Computed values

Crystal & Space group & Method & Formation energy relative to the convex hull [meV/atom] & Density ρ [g cm⁻³] \\
\hline
Ag2CuF4 & Cmmm & r2SCAN+U & 119 & 6.38 \\